C17H19Co (P21) was studied in r2SCAN+rVV10, where its nearest-neighbour bond length d(C–H) equals 1.08 Å, its nearest-neighbour spacing d(C–C) equals 1.37 Å and its nearest-neighbour bond length d(Co–C) equals 1.94 Å.
Within r2SCAN meta-GGA, LaRuPF (P4/nmm, no. 129) is found to have a nearest-neighbour bond length d(Ru–P) of 2.34 Å and a nearest-neighbour bond length d(La–F) of 2.58 Å.
Rb3BaMg2F9 (P-3m1, no. 164) was studied in r2SCAN meta-GGA, where its nearest-neighbour bond length d(Mg–F) equals 1.97 Å, its nearest-neighbour bond length d(Ba–F) equals 2.53 Å and its nearest-neighbour bond length d(Rb–F) equals 2.86 Å.
Y12InGa6 (Im-3) was studied in r2SCAN meta-GGA, where its nearest-neighbour spacing d(Ga–Ga) equals 2.44 Å, its nearest-neighbour bond length d(Y–Ga) equals 2.81 Å and its nearest-neighbour bond length d(Y–In) equals 3.56 Å.